First-principles data

hybrid DFT (HSE06) run on As replacing Ga near the interface between an Al2O3 overlayer and In0.5Ga0.5As(110), 5.0 Å deep in In0.5Ga0.5As at the lower interface 2, In0.5Ga0.5As(110)/Al2O3, 4 As neighbours (remark: one site in one model; this method missed its lab check) finished: transition level above valence band of In0.5Ga0.5As (+2/+1) = 0.11 eV, transition level below conduction band of In0.5Ga0.5As (+2/+1) = 0.41 eV, transition level above valence band of amorphous Al2O3 (+2/+1) = 3.43 eV, transition level below conduction band of amorphous Al2O3 (+2/+1) = 2.01 eV, transition level above valence band of In0.5Ga0.5As (+1/0) = 0.41 eV, transition level below conduction band of In0.5Ga0.5As (+1/0) = 0.11 eV